DFT results

We ran r2SCAN+rVV10 on the (010) surface of Sc5Se6S2 (space group P21) and found that its surface energy is 0.49 J/m2. When the TiCd2Te4 (1 0 0) surface (space group I-4) is calculated with r2SCAN+rVV10, the surface energy is 0.35 J/m2.